Computed values

| Crystal | Symmetry | Case | Theory | Remark | Result |
|---|---|---|---|---|---|
| zinc-blende CdTe | F-43m | interstitial Pd | r2SCAN+rVV10 with HSE06 band edges | a lower state may be missing; spin-orbit coupling matters here, and is left out; less sure for a partly filled d or f shell | transition level above valence band (+1/0) 0.34 eV; transition level below conduction band (+1/0) 1.24 eV |
| 4H-carborundum | - | Mg–Ge defect pair (Mg_Si–Ge_Si), at the h site of Si and the k site of Si, spin moment 3 μB in charge state +1 and 2 μB in charge state 0 | HSE06 | the pair isn't bound at some charges | transition level above valence band (+1/0) 0.34 eV; transition level below conduction band (+1/0) 2.80 eV |
| aluminium antimonide | - | K replacing Al | r2SCAN+rVV10 with HSE06 band edges + a polaron self-interaction correction | spin-orbit coupling matters here, and is left out; may be too deep; a charge may not be stable | transition level above valence band (-1/-2) 1.06 eV; transition level below conduction band (-1/-2) 0.70 eV |
| monoclinic HfO2 | P21/c | Ca on Hf's site next to interstitial H, in its lowest form at each charge | DD-r2SCAN | the pair may not be bound; not checked against measurements | transition level above valence band (-1/-3) 5.07 eV; pressure coefficient of the transition level's height above the valence band (-1/-3) 18 meV/GPa; pressure coefficient of the transition level's depth below the conduction band (-1/-3) -10 meV/GPa |
| zinc-blende GaAs | F-43m | Na on Ga's site, net spin 1 μB at charge -1 and 0 μB at charge -2 | HSE06 | - | transition level above valence band (-1/-2) 0.52 eV; transition level below conduction band (-1/-2) 0.83 eV |
| β-Ga2O3 | C2/m | Al on Ga's site next to Mg on Ga's site, in its lowest form at each charge | HSEsol | not checked against measurements | transition level above valence band (+1/0) 0.43 eV; pressure coefficient of the transition level's height above the valence band (+1/0) -7 meV/GPa; pressure coefficient of the transition level's depth below the conduction band (+1/0) 52 meV/GPa |
| PbZrO3 | Pbam | Ge on Zr's site | r2SCAN with HSE06 band edges | the carriers may be the host's own; a charge may not be stable; the host's gap is unsure; the carriers probably lie mostly on the host's atoms | transition level above valence band (+4/0) 0.45 eV; transition level below conduction band (+4/0) 3.41 eV |
| amorphous GeSe with one added Co atom | - | mean over the most stable site of each cell | r2SCAN+rVV10 on r2SCAN geometries | not checked against measurements; a learned potential made the glass; an electronic state is unsure; charge or spin leaves the guest in some cells | transition level above valence band (+1/0) 0.30 eV |
| Ga3AlP4 | P-43m | F on P's site, an ordered alloy | r2SCAN with HSE06 band edges | a charge may not be stable | transition level above valence band (0/-2) 2.10 eV; transition level below conduction band (0/-2) 0.18 eV |
| alpha-aluminum(III) oxide | R-3c, rhombohedral | Li replacing Al, net magnetization 1 μB (q = +1), 0 μB (q = 0) | HISS | this method missed its lab check | transition level above valence band (+1/0) 1.29 eV; transition level below conduction band (+1/0) 8.15 eV |
| Cr_Mo with adjacent adsorbed H in monolayer 2H-MoTe2 without substrate | - | - | HSE06 | the same atoms are lower as another defect; such values missed their lab check | transition level above valence band (0/-1) 1.00 eV; transition level below conduction band (0/-1) 0.57 eV; transition level relative to the vacuum level (0/-1) -4.22 eV |
| an extra Sr atom in organosilicate glass (SiCOH) with one methyl group to three Si | - | mean over cells' lowest sites | r2SCAN | not checked against measurements; the glass is a bond-switching model | transition level above valence band (+2/0) 3.84 eV |
| hafnium(IV) silicate | I4_1/amd, tetragonal | Si–F defect pair (Si_Hf–F_O), ground-state structure at each charge state q | HSE06 | not checked against measurements | transition level above valence band (+1/0) 4.60 eV; pressure coefficient of the transition level's height above the valence band (+1/0) 54 meV/GPa; pressure coefficient of the transition level's depth below the conduction band (+1/0) -29 meV/GPa |
| zincblende boron nitride | - | Mg replacing B, ground-state structure at each charge state q | DD-r2SCAN | not checked against measurements | transition level above valence band (0/-1) 0.92 eV; pressure coefficient of the transition level's height above the valence band (0/-1) 1 meV/GPa; pressure coefficient of the transition level's depth below the conduction band (0/-1) 3 meV/GPa |
| BiSbTe3 | P2/m, monoclinic | Nb replacing Bi, ordered alloy | r2SCAN+rVV10 with HSE06 band edges | an unsure finite-size correction; spin-orbit coupling matters here, and is left out; less sure for a partly filled d or f shell; a charge may not be stable; this method missed its lab check | transition level above valence band (+2/+1) 0.20 eV; transition level below conduction band (+2/+1) 0.40 eV; transition level above valence band (+1/0) 0.33 eV; transition level below conduction band (+1/0) 0.28 eV; transition level above valence band (0/-1) 0.51 eV; transition level below conduction band (0/-1) 0.10 eV |
| wurtzite GaN | P63mc | Sc on Ga's site next to interstitial N, in its lowest form at each charge | r2SCAN | not checked against measurements | transition level above valence band (+1/0) 0.87 eV; pressure coefficient of the transition level's height above the valence band (+1/0) -10 meV/GPa; pressure coefficient of the transition level's depth below the conduction band (+1/0) 45 meV/GPa |